Calculated properties

Crystal; Case; Method; Remark; Result
reaction Ru(C2H5)Cp(CO)2* → Ru(C2H5)Cp(CO)* + CO* on Ru(10-15) precovered with 8.9 NH per nm²; supercell area of 1.69 nm²; harmonic transition-state theory on RPBE//rev-vdW-DF2; "may be too fast, as any rise to the separated fragments isn't counted; the reactant is unbound in this method, so this means little"; "log10 of the forward rate constant in s⁻¹ (200 °C) 10.8; log10 of the forward rate constant in s⁻¹ (300 °C) 11.3; log10 of the forward rate constant in s⁻¹ (400 °C) 11.6"
the reaction Rh(acac)(cod)* → Rh(CH3C(O)CHC(CH2)O)(cod)* + H* on Rh(211) precovered with 5.6 Al per nm²; 1.78 nm² cell, acac: acetylacetonate, cod: 1,5-cyclooctadiene; harmonic transition-state theory on RPBE//rev-vdW-DF2; "it may split as it lands; may be too fast, as any rise to the separated fragments isn't counted"; "log10 of the forward rate constant in s⁻¹ (200 °C) 8.5; log10 of the forward rate constant in s⁻¹ (300 °C) 9.3; log10 of the forward rate constant in s⁻¹ (400 °C) 9.9"
reaction MoH2Cp2* → MoHCp2* + H* on Mo(321) precovered with 6.6 CO per nm²; supercell area of 1.67 nm²; harmonic transition-state theory on r2SCAN+rVV10//rev-vdW-DF2; "the same calculation in rev-vdW-DF2 missed its lab check on clean surfaces' barriers; an adsorbate's ring lies on the surface, and has nearly left its metal; may be too fast, as any rise to the separated fragments isn't counted"; "log10 of the forward rate constant in s⁻¹ (200 °C) 9.2; log10 of the forward rate constant in s⁻¹ (300 °C) 9.9; log10 of the forward rate constant in s⁻¹ (400 °C) 10.4"
reaction Ir(Me-amd)(CO)2* → Ir(CO)2* + Me-amd* on Ir(111) precovered with 23.0 B per nm²; 1.61 nm² cell, Me-amd: N,N'-dimethylacetamidinate; harmonic transition-state theory on RPBE//rev-vdW-DF2; "the layer has a lower arrangement that the search missed; the barrier may be far too high, as the path may not begin at the reactant's lowest pose; the search may have missed a lower arrangement of the layer; DFT didn't follow the whole path; may be too fast, as any rise to the separated fragments isn't counted"; "log10 of the forward rate constant in s⁻¹ (200 °C) -0.2; log10 of the forward rate constant in s⁻¹ (300 °C) 2.1; log10 of the forward rate constant in s⁻¹ (400 °C) 3.7; log10 of the reaction probability per collision from the gas (300 °C) -7.4"